Compound, Symmetry, Case, lab value, Method, Remark, Result
MgZnSnO4, P4122, -, -, HSE06 hybrid DFT, -, computed band gap 4.04 eV
Sr3CaS4, Cmmm, -, -, r2SCAN meta-GGA, -, average volume per atom 26.5 Å^3/atom
Ca3NiTi8F40, Cm, -, -, PBE0, -, computed band gap 6.00 eV
chalcopyrite AuInTe2, -, -, -, r2SCAN+rVV10, -, volumetric mass density 7.16 g/cm³; energy above the convex hull of competing phases 35 meV atom⁻¹; cohesive energy of the solid 3.08 eV/atom; electronic density of states at the Fermi level N(EF) 0.00 per eV per atom
PbMg4Fe3P16O48, P-1, -, -, r2SCAN+U, the magnetic order is undecided, magnetic moment per atom 0.06 μB per atom
face-centered cubic gold, -, spin-restricted, -, r2SCAN meta-GGA, -, ΔEf 0.00 eV/atom
Ho3RhO6, R-3, (11-23) facet, -, r2SCAN meta-GGA, may be polar, surface energy σ 1.55 J m-2
Zr3PbN, Cmcm, -, -, r2SCAN meta-GGA, -, average volume per atom 18.9 Å^3/atom
InGaSe3, P61, (11-20) surface, -, r2SCAN+rVV10, about 0.3 eV less on a face of like energy, E_vac − E_CBM (semilocal DFT) 4.30 eV; ionisation potential from a semi-local functional 6.16 eV
TiPd6Bi, P4/mmm, -, -, r2SCAN+rVV10, -, volumetric mass density 11.78 g/cm³; energy above the convex hull of competing phases 15 meV atom⁻¹; cohesive energy of the solid 4.71 eV/atom; electronic density of states at the Fermi level N(EF) 0.46 per eV per atom
epsilon-Fe2N-type tungsten hemicarbide, -, single gallium impurity atom, -, r2SCAN meta-GGA, -, solution energy of Ga relative to its pure element 1.63 eV; enthalpy of dissolution per Ga atom at saturation 1.74 eV; Ga solute misfit volume ΔV 0.1 Å³
zirconium pentatelluride, Cmcm, -, -, r2SCAN+D4, -, ΔEf -0.58 eV/atom
GaIr2O6, P321, (11-20) facet, -, r2SCAN meta-GGA, -, surface energy σ 2.02 J m-2
Nb5Si3B, P63/mcm, (0001) facet, -, DFT (PBEsol), -, surface energy σ 2.64 J m-2
zinc dinitrate, Pa-3, -, -, HSE06 hybrid DFT, -, computed direct band gap 5.57 eV
Cs3Au2Br11, P21/c, -, -, r2SCAN+rVV10, -, bulk modulus 14 GPa
Rh5Ga2Ge, Pbam, -, -, "r2SCAN, from the Fermi surface", -, directionally averaged Drude plasma energy 2.54 eV
Ac3Cu, Cmcm, -, -, r2SCAN meta-GGA, -, volumetric mass density 8.44 g/cm³; cohesive energy of the solid 3.66 eV/atom
Mg2ZnTe3, Cc, F_i, -, r2SCAN+rVV10, -, ΔV_rel(F_i) -4.0 Å³; M_tot(host cell + one F atom) − M_tot(host cell) 0.00 Bohr magnetons
ZnAlAsSe, Pmn21, -, -, HSE06 hybrid DFT, -, ΔEf -0.74 eV/atom
Rb2PdF5, P4/mmm, -, -, HSE06 hybrid DFT, -, computed band gap 2.95 eV
MgFeGe, P4/nmm, -, -, r2SCAN meta-GGA, -, volumetric mass density 5.28 g/cm³; energy above the convex hull of competing phases 43 meV atom⁻¹; cohesive energy of the solid 3.58 eV/atom; electronic density of states at the Fermi level N(EF) 0.41 per eV per atom
AuCu3-type LuPd3, -, (110) facet, -, r2SCAN meta-GGA, -, vacuum work function 4.17 eV
V4GaAlN2, P-6m2, (0001) facet, -, r2SCAN meta-GGA, -, surface energy σ 2.47 J m-2
lanthanum calcium oxoborate, Cm, (130) facet, -, r2SCAN meta-GGA, -, surface energy σ 1.02 J m-2
CaLu2O4, Pnma, -, "density 8.09 g/cm³ (CaFe2O4 type, single crystal, X-ray diffraction)", r2SCAN meta-GGA, -, volumetric mass density 8.20 g/cm³; energy above the convex hull of competing phases 32 meV atom⁻¹; cohesive energy of the solid 6.80 eV/atom
Rh2Pt, Pnma, (012) surface, -, r2SCAN meta-GGA, -, vacuum work function 5.15 eV
Ti6PtBi, Pm-3, (111) facet, -, r2SCAN meta-GGA, -, vacuum work function 3.40 eV
Bi3ScO6, R-3, Pd_Bi, -, "the study of a defect (r2SCAN, against HSE06's band edges)", -, E_f(defect) at EF = (EV + EC)/2 for the most favorable chemical potentials 0.92 eV
LaCO, C2/m, -, -, r2SCAN meta-GGA, -, average volume per atom 17.3 Å^3/atom
KCuSe4, P212121, (013) facet, -, r2SCAN+rVV10, -, surface energy σ 0.34 J m-2
magnesite (MgCO3), R-3c, -, "density 3.04 g/cm³ (magnesite), cohesive energy 2707.7 kJ/mol (298.15 K, atomisation enthalpy at 298 K)", r2SCAN+rVV10, -, volumetric mass density 3.05 g/cm³; energy above the convex hull of competing phases -178 meV atom⁻¹; cohesive energy of the solid 5.87 eV/atom